{"compound": "monoclinic ZrO2", "space_group": "P21/c", "system": "Mg on Zr's site next to Ti on Zr's site, charge -1, spin 1/2, about C1 symmetry, nucleus: O with 3 Zr at 2.03 to 2.18 Å, 2.93 Å from the atom with the most spin", "method": "HSE06 hybrid DFT", "remark": "this charge is never the stable one", "¹⁷O principal hyperfine coupling constant (smallest in magnitude) [MHz]": 0.28, "¹⁷O A-tensor eigenvalue of intermediate magnitude [MHz]": 0.61, "largest-magnitude principal value of the ¹⁷O hyperfine tensor [MHz]": -11.7, "A_iso^core(¹⁷O) [MHz]": 3.30}
{"compound": "monoclinic hafnia", "space_group": "P21/c", "system": "Hg substituting for Hf, charge -1, spin 1/2, about C1 symmetry, nucleus: O with 2 Hf at 2.06 to 2.08 Å and 1 Hg at 2.21 Å, with the most spin", "method": "HSE06 hybrid DFT", "¹⁷O principal hyperfine coupling constant (smallest in magnitude) [MHz]": 8.95, "¹⁷O A-tensor eigenvalue of intermediate magnitude [MHz]": 10.8, "largest-magnitude principal value of the ¹⁷O hyperfine tensor [MHz]": -173, "A_iso^core(¹⁷O) [MHz]": 52.3}